Task: estimate the HSE06@PBE result for Ge₃SiO₈ [No. 3] (-2.25% equibiaxial strain in (100), other strain components zero).
Answer: calculated Eg 5.23 eV

Task: estimate the WC result for Cs₂LiInI₆ [No. 123] (lattice parameters set to Cs₂LiGaI₆ values).
Answer: calculated Eg 0.00 eV

Q: What does PBEsol give for AuPAsCl [No. 160]?
A: The calculated Eg is 0.00 eV.

Q: What does PBE0 give for Al₂AsBi [No. 156]?
A: The calculated Eg is 0.85 eV.

Task: estimate the revPBE result for TaMoSe₄ [No. 187].
Answer: calculated Eg 0.00 eV

Q: What does HSE06@PBE give for La₃NbO₇ [No. 63]?
A: The calculated Eg is 4.78 eV.
In the lab, La3NbO7 (phase not stated) shows a band gap of 3.9 eV (powder).

Q: What does r2SCAN+D3(BJ) give for BaAlSi [No. 187] (-0.5% (0001) biaxial strain)?
A: The calculated Eg is 0.00 eV.

Task: estimate the LDA result for PbGePAs [R3m].
Answer: calculated Eg 0.24 eV